{"compound": "Ag5Al3 intermetallic", "space_group": "No. 1", "method": "DFT (r2SCAN)", "plasma energy ħω_p [eV]": 6.52, "Fermi velocity vF (rms) [×10⁵ m/s]": 10.8, "ρ·λ [×10⁻¹⁶ Ω m²]": 13.1, "minimum unscreened plasma frequency [eV]": 6.16, "largest principal plasma frequency [eV]": 6.84, "product of bulk resistivity and mean free path (ρ0λ) along the optimal axis [×10⁻¹⁶ Ω m²]": 12.4}
{"compound": "V2Ir9Cu intermetallic", "space_group": "No. 123", "method": "DFT (r2SCAN)", "plasma energy ħω_p [eV]": 5.00, "Fermi velocity vF (rms) [×10⁵ m/s]": 4.49, "ρ·λ [×10⁻¹⁶ Ω m²]": 9.73, "minimum unscreened plasma frequency [eV]": 3.89, "largest principal plasma frequency [eV]": 5.46, "product of bulk resistivity and mean free path (ρ0λ) along the optimal axis [×10⁻¹⁶ Ω m²]": 8.00}
{"compound": "Sc4Rh2PdAg", "space_group": "R-3m", "method": "DFT (r2SCAN)", "plasma energy ħω_p [eV]": 4.82, "Fermi velocity vF (rms) [×10⁵ m/s]": 5.19, "ρ·λ [×10⁻¹⁶ Ω m²]": 11.4}
{"compound": "K3SrAc2O6 (potassium strontium actinium oxide)", "space_group": "No. 12", "method": "DFT (r2SCAN)", "plasma energy ħω_p [eV]": 0.66, "Fermi velocity vF (rms) [×10⁵ m/s]": 0.86, "ρ·λ [×10⁻¹⁶ Ω m²]": 108, "minimum unscreened plasma frequency [eV]": 0.35, "largest principal plasma frequency [eV]": 1.03, "product of bulk resistivity and mean free path (ρ0λ) along the optimal axis [×10⁻¹⁶ Ω m²]": 49.7}
{"compound": "Y2Mg3Ag intermetallic", "space_group": "No. 25", "method": "DFT (r2SCAN)", "plasma energy ħω_p [eV]": 3.75, "Fermi velocity vF (rms) [×10⁵ m/s]": 4.02, "ρ·λ [×10⁻¹⁶ Ω m²]": 15.5, "minimum unscreened plasma frequency [eV]": 3.46, "largest principal plasma frequency [eV]": 4.13, "product of bulk resistivity and mean free path (ρ0λ) along the optimal axis [×10⁻¹⁶ Ω m²]": 12.7}
{"compound": "MgScZr2N4 (magnesium scandium zirconium nitride)", "space_group": "No. 74", "method": "DFT (r2SCAN)", "plasma energy ħω_p [eV]": 4.78, "Fermi velocity vF (rms) [×10⁵ m/s]": 8.04, "ρ·λ [×10⁻¹⁶ Ω m²]": 17.4, "minimum unscreened plasma frequency [eV]": 4.49, "largest principal plasma frequency [eV]": 4.97, "product of bulk resistivity and mean free path (ρ0λ) along the optimal axis [×10⁻¹⁶ Ω m²]": 16.4}
{"compound": "La9Al3O2 (lanthanum aluminum oxide)", "space_group": "No. 164", "method": "DFT (r2SCAN)", "plasma energy ħω_p [eV]": 2.86, "Fermi velocity vF (rms) [×10⁵ m/s]": 3.71, "ρ·λ [×10⁻¹⁶ Ω m²]": 23.4, "minimum unscreened plasma frequency [eV]": 2.75, "largest principal plasma frequency [eV]": 3.08, "product of bulk resistivity and mean free path (ρ0λ) along the optimal axis [×10⁻¹⁶ Ω m²]": 19.9}
{"compound": "YHf2Rh2", "space_group": "I4/mmm", "method": "DFT (r2SCAN)", "plasma energy ħω_p [eV]": 3.21, "Fermi velocity vF (rms) [×10⁵ m/s]": 2.97, "ρ·λ [×10⁻¹⁶ Ω m²]": 16.3, "minimum unscreened plasma frequency [eV]": 3.10, "largest principal plasma frequency [eV]": 3.41, "product of bulk resistivity and mean free path (ρ0λ) along the optimal axis [×10⁻¹⁶ Ω m²]": 15.2}
{"compound": "Ti4AgSi4 (titanium silver silicide)", "space_group": "No. 12", "method": "DFT (r2SCAN)", "plasma energy ħω_p [eV]": 2.65, "Fermi velocity vF (rms) [×10⁵ m/s]": 2.95, "ρ·λ [×10⁻¹⁶ Ω m²]": 22.5, "minimum unscreened plasma frequency [eV]": 2.44, "largest principal plasma frequency [eV]": 2.91, "product of bulk resistivity and mean free path (ρ0λ) along the optimal axis [×10⁻¹⁶ Ω m²]": 20.3}
{"compound": "HfAu4Zn2 intermetallic", "space_group": "No. 166", "method": "DFT (r2SCAN)", "plasma energy ħω_p [eV]": 5.23, "Fermi velocity vF (rms) [×10⁵ m/s]": 6.94, "ρ·λ [×10⁻¹⁶ Ω m²]": 13.2, "minimum unscreened plasma frequency [eV]": 4.10, "largest principal plasma frequency [eV]": 5.71, "product of bulk resistivity and mean free path (ρ0λ) along the optimal axis [×10⁻¹⁶ Ω m²]": 11.1}
{"compound": "KNiUS4 (potassium nickel uranium sulfide)", "space_group": "No. 11", "method": "DFT (r2SCAN)", "plasma energy ħω_p [eV]": 0.39, "Fermi velocity vF (rms) [×10⁵ m/s]": 0.92, "ρ·λ [×10⁻¹⁶ Ω m²]": 342, "minimum unscreened plasma frequency [eV]": 0.03, "largest principal plasma frequency [eV]": 0.51, "product of bulk resistivity and mean free path (ρ0λ) along the optimal axis [×10⁻¹⁶ Ω m²]": 175}
{"compound": "Zr2FeAs (zirconium iron arsenide)", "space_group": "No. 11", "method": "DFT (r2SCAN)", "plasma energy ħω_p [eV]": 2.28, "Fermi velocity vF (rms) [×10⁵ m/s]": 2.71, "ρ·λ [×10⁻¹⁶ Ω m²]": 27.1, "minimum unscreened plasma frequency [eV]": 1.62, "largest principal plasma frequency [eV]": 2.63, "product of bulk resistivity and mean free path (ρ0λ) along the optimal axis [×10⁻¹⁶ Ω m²]": 20.9}
{"compound": "TaCo3Ga2 intermetallic", "space_group": "No. 164", "method": "DFT (r2SCAN)", "plasma energy ħω_p [eV]": 2.11, "Fermi velocity vF (rms) [×10⁵ m/s]": 3.10, "ρ·λ [×10⁻¹⁶ Ω m²]": 40.5, "minimum unscreened plasma frequency [eV]": 2.01, "largest principal plasma frequency [eV]": 2.31, "product of bulk resistivity and mean free path (ρ0λ) along the optimal axis [×10⁻¹⁶ Ω m²]": 39.7}
{"compound": "Cm2Rh3Cu", "space_group": "No. 166", "method": "DFT (r2SCAN)", "plasma energy ħω_p [eV]": 3.84, "Fermi velocity vF (rms) [×10⁵ m/s]": 3.55, "ρ·λ [×10⁻¹⁶ Ω m²]": 12.5, "minimum unscreened plasma frequency [eV]": 3.79, "largest principal plasma frequency [eV]": 3.95, "product of bulk resistivity and mean free path (ρ0λ) along the optimal axis [×10⁻¹⁶ Ω m²]": 12.2}
{"compound": "Sc2Pt2Ag", "space_group": "P4/mbm", "method": "DFT (r2SCAN)", "plasma energy ħω_p [eV]": 4.55, "Fermi velocity vF (rms) [×10⁵ m/s]": 4.84, "ρ·λ [×10⁻¹⁶ Ω m²]": 12.8, "minimum unscreened plasma frequency [eV]": 4.08, "largest principal plasma frequency [eV]": 5.37, "product of bulk resistivity and mean free path (ρ0λ) along the optimal axis [×10⁻¹⁶ Ω m²]": 10.3}
{"compound": "HfRh5P", "space_group": "P4/mmm", "method": "DFT (r2SCAN)", "plasma energy ħω_p [eV]": 4.76, "Fermi velocity vF (rms) [×10⁵ m/s]": 5.08, "ρ·λ [×10⁻¹⁶ Ω m²]": 12.0, "minimum unscreened plasma frequency [eV]": 4.64, "largest principal plasma frequency [eV]": 4.98, "product of bulk resistivity and mean free path (ρ0λ) along the optimal axis [×10⁻¹⁶ Ω m²]": 10.9}
{"compound": "MgMoFe4 intermetallic", "space_group": "No. 216", "method": "DFT (r2SCAN)", "plasma energy ħω_p [eV]": 3.17, "Fermi velocity vF (rms) [×10⁵ m/s]": 3.05, "ρ·λ [×10⁻¹⁶ Ω m²]": 16.0, "transport spin polarization [%]": 26}
{"compound": "TaMo2B4 (tantalum molybdenum boride)", "space_group": "No. 71", "method": "DFT (r2SCAN)", "plasma energy ħω_p [eV]": 5.93, "Fermi velocity vF (rms) [×10⁵ m/s]": 6.31, "ρ·λ [×10⁻¹⁶ Ω m²]": 9.46, "minimum unscreened plasma frequency [eV]": 5.42, "largest principal plasma frequency [eV]": 6.23, "product of bulk resistivity and mean free path (ρ0λ) along the optimal axis [×10⁻¹⁶ Ω m²]": 8.59}
{"compound": "Pd5GaBi", "space_group": "P4/mmm", "method": "DFT (r2SCAN)", "plasma energy ħω_p [eV]": 3.62, "Fermi velocity vF (rms) [×10⁵ m/s]": 6.75, "ρ·λ [×10⁻¹⁶ Ω m²]": 27.8, "minimum unscreened plasma frequency [eV]": 3.28, "largest principal plasma frequency [eV]": 4.23, "product of bulk resistivity and mean free path (ρ0λ) along the optimal axis [×10⁻¹⁶ Ω m²]": 21.5}
{"compound": "Y6AuSe3S2", "space_group": "No. 12", "method": "DFT (r2SCAN)", "plasma energy ħω_p [eV]": 2.38, "Fermi velocity vF (rms) [×10⁵ m/s]": 3.72, "ρ·λ [×10⁻¹⁶ Ω m²]": 35.2, "minimum unscreened plasma frequency [eV]": 2.21, "largest principal plasma frequency [eV]": 2.50, "product of bulk resistivity and mean free path (ρ0λ) along the optimal axis [×10⁻¹⁶ Ω m²]": 31.9}
{"compound": "Mn2Ni2IrPtAl2", "space_group": "No. 115", "method": "DFT (r2SCAN)", "plasma energy ħω_p [eV]": 5.44, "Fermi velocity vF (rms) [×10⁵ m/s]": 5.83, "ρ·λ [×10⁻¹⁶ Ω m²]": 11.2, "minimum unscreened plasma frequency [eV]": 5.39, "largest principal plasma frequency [eV]": 5.53, "product of bulk resistivity and mean free path (ρ0λ) along the optimal axis [×10⁻¹⁶ Ω m²]": 10.7}
{"compound": "YMgGaGe2 (yttrium magnesium gallium germanide)", "space_group": "No. 156", "method": "DFT (r2SCAN)", "plasma energy ħω_p [eV]": 1.71, "Fermi velocity vF (rms) [×10⁵ m/s]": 4.31, "ρ·λ [×10⁻¹⁶ Ω m²]": 81.2, "minimum unscreened plasma frequency [eV]": 1.62, "largest principal plasma frequency [eV]": 1.76, "product of bulk resistivity and mean free path (ρ0λ) along the optimal axis [×10⁻¹⁶ Ω m²]": 74.3}
{"compound": "Sr3CuIn3 intermetallic", "space_group": "No. 12", "method": "DFT (r2SCAN)", "plasma energy ħω_p [eV]": 2.83, "Fermi velocity vF (rms) [×10⁵ m/s]": 3.81, "ρ·λ [×10⁻¹⁶ Ω m²]": 27.8, "minimum unscreened plasma frequency [eV]": 1.58, "largest principal plasma frequency [eV]": 4.28, "product of bulk resistivity and mean free path (ρ0λ) along the optimal axis [×10⁻¹⁶ Ω m²]": 13.3}
{"compound": "Sc4ZnC2S", "space_group": "No. 187", "method": "DFT (r2SCAN)", "plasma energy ħω_p [eV]": 2.56, "Fermi velocity vF (rms) [×10⁵ m/s]": 4.69, "ρ·λ [×10⁻¹⁶ Ω m²]": 37.5, "minimum unscreened plasma frequency [eV]": 0.27, "largest principal plasma frequency [eV]": 3.13, "product of bulk resistivity and mean free path (ρ0λ) along the optimal axis [×10⁻¹⁶ Ω m²]": 25.2}